Computed values

Ag2Al2SSe3 (C2); r2SCAN; theoretical band-gap energy 1.97 eV
BeZnSi2Sb3P (#1); evGW0@r²SCAN; theoretical band-gap energy 1.29 eV